Q: What does r²SCAN+rVV10 give for the (11-20) surface of Ga2GeSiTe2 in R3m?
A: The surface energy γ is 0.81 J m-2.

Q: What does r2SCAN meta-GGA give for the Sn4AgPt3(10-13) surface in P-3m1?
A: The surface energy γ is 0.98 J m-2.

Task: estimate the r²SCAN+rVV10 result for the HfSr3O5(100) surface in P4/mbm.
Answer: surface energy γ 1.01 J m-2

Q: What does r2SCAN meta-GGA give for the W2TiHfC4(01-13) surface in P-3m1?
A: The surface energy γ is 2.79 J m-2.

Task: estimate the r2SCAN meta-GGA result for the PdCo(101) surface in P4/nmm.
Answer: surface energy γ 1.86 J m-2

Q: What does r2SCAN meta-GGA give for the L21 FeCo2Si(331) surface?
A: The surface energy γ is 2.60 J m-2.

Task: estimate the r2SCAN meta-GGA result for the (01-15) surface of Ba3ZnO4 in R-3c (remark: perhaps lowered by a distortion).
Answer: surface energy γ 0.70 J m-2

Q: What does r2SCAN meta-GGA give for the CoFe6Ge(100) surface in P4/mmm?
A: The surface energy γ is 2.18 J m-2.

Q: What does r²SCAN+rVV10 give for the Pt2SbP7F24(10-10) surface in R3m?
A: The surface energy γ is 0.12 J m-2.

Q: What does DFT (PBEsol) give for the Co2LaP4(321) surface in I4/mmm (no spin)?
A: The surface energy γ is 1.13 J m-2.

Task: estimate the r2SCAN meta-GGA result for the (01-11) surface of Y2C in P-3m1.
Answer: surface energy γ 0.97 J m-2

Q: What does r2SCAN meta-GGA give for the Pd5Ni(131) surface in Cmmm?
A: The surface energy γ is 1.54 J m-2.

Q: What does r2SCAN meta-GGA give for the Al9Mn3Y2(101) surface in Cmcm?
A: The surface energy γ is 1.59 J m-2.

Q: What does r2SCAN meta-GGA give for the (001) surface of Mg11BeSnSi11As24 in P1?
A: The surface energy γ is 0.81 J m-2.

Q: What does r2SCAN meta-GGA give for the Ni6ZrHf(20-21) surface in P63/mmc (no spin)?
A: The surface energy γ is 2.48 J m-2.

Q: What does r2SCAN meta-GGA give for the Ni2Zr3Si3(001) surface in Pnma (no spin)?
A: The surface energy γ is 1.77 J m-2.